Computed values

formula; symmetry; case; method; remark; result
orthorhombic AlGaTe3; Cmc21, No. 36; -; LDA; doubtful: it includes the strain energy of another functional's geometry; formation energy -0.32 eV atom⁻¹
CaPdSn4; Cmcm; -; r2SCAN; -; formation energy -0.37 eV atom⁻¹
trigonal Ge5Si5Sn6; P3m1, No. 156; -; GFN1-xTB (tight binding); without LO-TO splitting; highest-frequency Γ mode without LO–TO splitting 425 cm⁻¹
C2N4O4Te3; C2/c; -2.4% uniaxial strain along [010]; TM; -; calculated VBM–CBM gap 0.74 eV